LaSeF in P63/mmc was studied in r2SCAN meta-GGA, where its Bader volume averaged over La sites equals 19.8 Å3, its Bader volume averaged over Se sites equals 31.9 Å3 and its Bader volume averaged over F sites equals 12.0 Å3.